Computed values

According to r2SCAN on HSE06 geometries, Ge on Si's site next to a vacancy of C in 4H-SiC in P63mc (4H polytype, charge -1, spin 1/2, on the hexagonal site of C and the hexagonal site of Si, about C1 symmetry, nucleus: Si with 3 C at 1.88 to 1.91 Å, with the most spin) has a net spin on the atom (in its Voronoi cell) of 0.369 electrons. According to PBEsol on HSE06 geometries, a substitutional N atom next to a substitutional C atom in diamond cubic Si in Fd-3m, No. 227 (charge 0, spin 1/2, about C3v symmetry, nucleus: C with 3 Si at 1.90 Å, part of the defect and with the most spin) (remark: sensitive to the k-mesh) has a net spin on the atom (in its Voronoi cell) of 0.174 electrons. According to HSE06, As on the N site in β-Si<sub>3</sub>N<sub>4</sub> (charge -1, spin 1/2, on the N site with 3 Si at a mean 1.74 Å, about C1 symmetry, nucleus: Si with 3 N at 1.75 to 1.77 Å, 1 As at 2.25 Å and 1 Si at 2.44 Å, with the most spin) (remark: this charge is never the stable one) has a net spin on the atom (in its Voronoi cell) of 0.331 electrons, a net s spin on the atom (in its PAW sphere) of 0.033 electrons, a net p spin on the atom (in its PAW sphere) of 0.089 electrons and a net d spin on the atom (in its PAW sphere) of 0.044 electrons. According to r2SCAN on HSE06 geometries, a vacant O site next to Si on the Hf site in monoclinic HfO<sub>2</sub> (charge +1, spin 1/2, on the O site with 3 Hf at a mean 2.08 Å, about C1 symmetry, nucleus: Hf with 6 O at 2.02 to 2.29 Å, 3.8 Å from the atom with the most spin) (remark: this charge is never the stable one) has a net spin on the atom (in its Voronoi cell) of 0.293 electrons.